rVV10 run on C4H3IN2 (Pnma) finished: bulk modulus = 15 GPa
DFT (PBEsol) run on LaSiNbO6 (P-31c, no. 163) finished: bulk modulus = 161 GPa
PET-MAD-S 1.6 (machine-learned potential) run on MgSn2Bi2 (Cmc2_1, no. 36) (remark: doubtful) finished: bulk modulus = 45 GPa
DFT (PBEsol) run on Li2CdTl (F-43m, no. 216) finished: bulk modulus = 38 GPa
DFT (PBEsol) run on La3Pd4Hg4 (Immm) finished: bulk modulus = 92 GPa
MACE-MPA-0 (machine-learned potential) run on CrCu5P (P4/mmm, no. 123) (remark: not the ground state) finished: bulk modulus = 120 GPa
r2SCAN meta-GGA run on Hf3Ti3CoSeS (P-6, no. 174) finished: bulk modulus = 152 GPa
SevenNet-l3i5 (machine-learned potential) run on FeV2S4 (C2/m, no. 12) finished: bulk modulus = 51 GPa
DFT (PBEsol) run on BaAuF5 (P-1, no. 2) finished: bulk modulus = 15 GPa
DFT (PBEsol) run on HgAs2 (Pna2_1, no. 33) finished: bulk modulus = 49 GPa
r2SCAN meta-GGA run on VTaO4 (P2/c, no. 13) finished: bulk modulus = 221 GPa
PET-OMat-S (machine-learned potential) run on TiTa4Co5 (P4/mmm, no. 123) finished: bulk modulus = 193 GPa